Simulation summary

Formula	Space group	Functional	Volume [Å3/atom]
Al4B4P5N3	Imm2	PBE+D3(BJ)	14.0
Sc4HfZrO10	Amm2	SevenNet-0 (machine-learned potential)	13.8